r²SCAN+rVV10 predicts that the etch step (*N)Si(OH)3 + H2O(g) + H2O(g) → *NH + H2O(g) + Si(OH)4(g) (H2O breaking the last Si-N back bond, with a second H2O as the proton's relay; once the site has reacted with 2 H2O) on β-Si3N4(0001) with a mixed termination of 6.0 OH nm⁻² and 6.0 NH nm⁻² (1.50 nm² supercell) (remark: the reference surface relaxed to a lower form; the surface is metastable, as it has a lower form) has a final-state length of the newly formed N–H bond of 1.02 Å.